Computed values

Ba2MgPd4Sb3 (P-4m2, no. 115), B_i^{0} defect, 30 atoms/cell by DFT-r2SCAN -> average DOS within approximately ±0.4 eV of the Fermi level 0.388 states/eV per atom
TbAgCu4 (F-43m, no. 216), Zn_Ag defect, site fraction 1/4 by DFT-PBEsol -> average DOS within approximately ±0.4 eV of the Fermi level 1.479 states/eV per atom, spin polarisation near the Fermi level -69.29 %, net spin magnetic moment per cell 23.9 Bohr magnetons, maximum local spin moment 5.923 Bohr magnetons
Sc4AsTe3 (Cmmm, no. 65), Ni_As defect, site fraction 1/4 by DFT-HSE06 -> average DOS within approximately ±0.4 eV of the Fermi level 0.370 states/eV per atom
HfNb2Mo3N6 (P312) by DFT-HSE06 -> average DOS within approximately ±0.4 eV of the Fermi level 0.308 states/eV per atom
Hf2NbVN4 (Cm) by r2SCAN+SOC -> average DOS within approximately ±0.4 eV of the Fermi level 0.248 states/eV per atom
Ba2CuZnO4 (P4/mmm), Sb substituting for Cu, 1 in 4 by r2SCAN+SOC -> average DOS within approximately ±0.4 eV of the Fermi level 0.267 states/eV per atom
CaScSe2 (P4/nmm, no. 129) by WC -> average DOS within approximately ±0.4 eV of the Fermi level 0.408 states/eV per atom
Zr2Pd2Ag2InAl (P-4m2), Sn substituting for In, 1 in 4 by r2SCAN+rVV10 -> average DOS within approximately ±0.4 eV of the Fermi level 0.352 states/eV per atom